Computed values

Q: What does r2SCAN+rVV10 give for PtRb₂TeS (space group Imm2)?
A: The mean Bader charge (Rb) is 0.78 e, the mean Bader charge (Pt) is -0.24 e, the mean Bader charge (Te) is -0.46 e and the mean Bader charge (S) is -0.85 e.

Task: estimate the r²SCAN result for YSc3Hf2N6 (space group C2/m).
Answer: mean Bader charge (Y) 1.85 e, mean Bader charge (Sc) 1.81 e, mean Bader charge (Hf) 2.21 e and mean Bader charge (N) -1.95 e

Task: estimate the r2SCAN+U result for LaNiTeO6 (space group C2).
Answer: mean Bader charge (La) 2.32 e, mean Bader charge (Ni) 1.49 e, mean Bader charge (Te) 3.43 e and mean Bader charge (O) -1.21 e

Task: estimate the r²SCAN result for ZrRb₂Si₂O₇ (space group P2₁/m).
Answer: mean Bader charge (Rb) 0.87 e, mean Bader charge (Zr) 2.78 e, mean Bader charge (Si) 3.32 e and mean Bader charge (O) -1.59 e

Task: estimate the r²SCAN result for 6H-Ir₂InBa₃O₉.
Answer: mean Bader charge (Ba) 1.61 e, mean Bader charge (In) 2.05 e, mean Bader charge (Ir) 1.81 e and mean Bader charge (O) -1.17 e

Q: What does r2SCAN+rVV10 give for Hg₂SrCs₂I₆ (space group C2/m)?
A: The mean Bader charge (Cs) is 0.84 e, the mean Bader charge (Sr) is 1.55 e, the mean Bader charge (Hg) is 0.23 e and the mean Bader charge (I) is -0.62 e.

Q: What does r²SCAN give for Zn₄Cu₂Sr₃ (space group P-6m2)?
A: The mean Bader charge (Sr) is 1.35 e, the mean Bader charge (Cu) is -0.76 e and the mean Bader charge (Zn) is -0.63 e.

Task: estimate the r2SCAN+rVV10 result for Sr₃P₂S₈ (space group R-3c).
Answer: mean Bader charge (Sr) 1.58 e, mean Bader charge (P) 1.57 e and mean Bader charge (S) -0.98 e